First-principles data

| Compound | Case | Functional | Remark | Result |
|---|---|---|---|---|
| amorphous ternary oxide containing indium and zinc in a mole ratio of 2 to 1 | O atom (bonded to 3 In and 1 Zn at 1.98 to 2.47 Å), defect-free, quenched sample 2 | LAK on r2SCAN geometries | such values missed their lab check; a learned potential made the glass | ¹⁷O NMR quadrupolar coupling parameter C_Q 0.98 MHz |
| amorphous phase of In-Ga-Zn-O with 4:1:1 cation stoichiometry | O atom (bonded to 4 In; to 3 In without the defect; 2.97 Å from the defect) at interstitial H (charge -1; as H on metal; nearest metals Zn at 1.8 Å, In at 1.8 Å, In at 2.8 Å, Ga at 2.9 Å and In at 3.0 Å) | LAK on r2SCAN geometries | such values missed their lab check; a learned potential made the glass; usually not the lowest form at this charge | ¹⁷O NMR quadrupolar coupling parameter C_Q 4.69 MHz |
| amorphous In-Zn oxide (In:Zn = 1:5) | O atom (bonded to 4 Zn; 3.53 Å from the defect) at interstitial H (charge -1; as a hydroxyl; nearest metals Zn at 2.4 Å, Zn at 2.5 Å, In at 2.6 Å, Zn at 2.7 Å and In at 2.9 Å) | HSE06 on r2SCAN geometries | such values missed their lab check; a learned potential made the glass; it may ionize in a larger cell; metals trap two of the electrons, and in HSE06 such forms are almost never as stable as charge +1 | ¹⁷O NMR quadrupolar coupling parameter C_Q -0.97 MHz |
| low-density a-InGaZnO₄ model with ρ = 5.53 g·cm⁻³ | O atom (neighbours Zn at 1.95 Å (which has 4 O), Zn at 1.95 Å (4 O), Zn at 2.02 Å (4 O), Zn at 2.04 Å (4 O); 3.45 Å from the defect) at an O vacancy (charge 0; the missing O was bonded to 1 In, 1 Ga and 1 Zn; nearest metals Zn at 1.4 Å, Ga at 1.7 Å, In at 1.9 Å, Zn at 2.8 Å and Zn at 3.4 Å) | LAK on r2SCAN geometries | such values missed their lab check; a learned potential made the glass | ¹⁷O NMR quadrupolar coupling parameter C_Q 3.00 MHz; electric-field-gradient (EFG) asymmetry η 0.51 |
| amorphous phase of In-Ga-Zn-O with 1:1:2 cation stoichiometry | O atom (bonded to 1 In, 1 Ga and 2 Zn; 3.07 Å from the defect) at interstitial H (charge +1; as a hydroxyl; nearest metals Ga at 2.4 Å, Zn at 2.6 Å, Zn at 2.8 Å, Ga at 2.8 Å and In at 3.0 Å) | LAK on r2SCAN geometries | such values missed their lab check; a learned potential made the glass | ¹⁷O NMR quadrupolar coupling parameter C_Q -2.79 MHz |
| amorphous phase of In-Ga-Zn-O with 2:1:2 cation stoichiometry | O atom (bonded to 2 In and 2 Ga at 1.88 to 2.56 Å), defect-free, quenched sample 1 | r2SCAN with semicore states | such values missed their lab check; a learned potential made the glass | ¹⁷O NMR quadrupolar coupling parameter C_Q 4.17 MHz |
| glassy Ga₂O₃ | O atom (bonded to 3 Ga; to 4 Ga without the defect; 2.79 Å from the defect) at interstitial H (charge +1; as a hydroxyl; nearest metals Ga at 2.5 Å, Ga at 2.7 Å, Ga at 2.8 Å, Ga at 2.8 Å and Ga at 2.8 Å) | LAK on r2SCAN geometries | such values missed their lab check; a learned potential made the glass; the sign means little, as η is near 1 | ¹⁷O NMR quadrupolar coupling parameter C_Q 3.88 MHz |
| amorphous phase of In-Ga-Zn-O with 2:2:1 cation stoichiometry | O atom (bonded to 2 In and 1 Zn at 1.89 to 2.05 Å), defect-free, quenched sample 2 | r2SCAN | such values missed their lab check; a learned potential made the glass | ¹⁷O NMR quadrupolar coupling parameter C_Q 4.83 MHz; electric-field-gradient (EFG) asymmetry η 0.30 |
| amorphous phase of In-Ga-Zn-O with 1:2:1 cation stoichiometry | O atom (bonded to 1 In, 2 Ga and 1 Zn at 1.85 to 2.24 Å) (the higher in coupling of 2 such), defect-free, quenched sample 1 | r2SCAN with semicore states | such values missed their lab check; a learned potential made the glass; the sign means little, as η is near 1 | ¹⁷O NMR quadrupolar coupling parameter C_Q 2.85 MHz |
| amorphous ternary oxide containing indium and gallium in a mole ratio of 3 to 1 | O atom (bonded to 4 In at 2.16 to 2.28 Å), defect-free, quenched sample 2 | LAK on r2SCAN geometries | such values missed their lab check; a learned potential made the glass | ¹⁷O NMR quadrupolar coupling parameter C_Q 1.41 MHz |
| amorphous In-Ga-Zn oxide (In:Ga:Zn = 1:1:4) | O atom (bonded to 1 Ga and 3 Zn; to 1 Ga and 2 Zn without the defect; 3.07 Å from the defect) at an O vacancy (charge 0; the missing O was bonded to 1 In, 1 Ga and 1 Zn; nearest metals Ga at 1.4 Å, Zn at 1.5 Å, In at 2.8 Å, Ga at 3.3 Å and Zn at 3.5 Å) | r2SCAN | such values missed their lab check; a learned potential made the glass | ¹⁷O NMR quadrupolar coupling parameter C_Q 2.14 MHz; electric-field-gradient (EFG) asymmetry η 0.25 |
| amorphous ternary oxide containing indium and gallium in a mole ratio of 1 to 1 | O atom (bonded to 2 In and 2 Ga; 3.84 Å from the defect) at interstitial H (charge -1; as a hydroxyl; nearest metals Ga at 2.4 Å, Ga at 2.5 Å, Ga at 2.5 Å, Ga at 2.8 Å and In at 2.9 Å) | HSE06 on r2SCAN geometries | such values missed their lab check; a learned potential made the glass; it may ionize in a larger cell; metals trap two of the electrons, and in HSE06 such forms are almost never as stable as charge +1; includes a lasting rearrangement of the glass; the sign means little, as η is near 1 | ¹⁷O NMR quadrupolar coupling parameter C_Q 3.14 MHz |